{"formula": "Hf3VN4", "sg": "P4/mmm, #123", "xc": "GGA-PBEsol", "magnetic moment [μB/atom]": 0.1}
{"formula": "Ti2Mg", "sg": "P63/mmc", "case": "on the lattice of Ti2Ga", "xc": "LDA", "remark": "doubtful", "magnetic moment [μB/atom]": 0.0}
{"formula": "LaVBN", "sg": "P4/nmm", "xc": "r²SCAN", "magnetic moment [μB/atom]": 0.3}
{"formula": "AlNi", "sg": "R-3m, #166", "case": "keeping the AlCu lattice", "xc": "LDA", "magnetic moment [μB/atom]": 0.0}
{"formula": "CoSn", "sg": "Pm-3m", "xc": "GGA-PBEsol", "magnetic moment [μB/atom]": 0.3}
{"formula": "Mo2GeSi", "sg": "Fm-3m, #225", "case": "keeping the Ru2GeSi lattice", "xc": "LDA", "magnetic moment [μB/atom]": 0.0}
{"formula": "CoCuGa2", "sg": "Fm-3m, #225", "case": "keeping the CoCuAl2 lattice", "xc": "GGA-PBEsol", "magnetic moment [μB/atom]": 0.0}
{"formula": "CoNiGe2", "sg": "P4/mmm, #123", "xc": "WC", "magnetic moment [μB/atom]": 0.1}
{"formula": "vanadium dichloride", "sg": "Fm-3m, #225", "xc": "r²SCAN", "magnetic moment [μB/atom]": 1.0}
{"formula": "CoNiAl2", "sg": "P4/mmm, #123", "xc": "GGA-PBEsol", "magnetic moment [μB/atom]": 0.1}
{"formula": "ZrNiGe", "sg": "F-43m", "case": "on the lattice of TiNiGe", "xc": "GGA-PBEsol", "magnetic moment [μB/atom]": 0.0}
{"formula": "BaRh2", "sg": "Fd-3m, #227", "xc": "WC", "remark": "doubtful", "magnetic moment [μB/atom]": 0.0}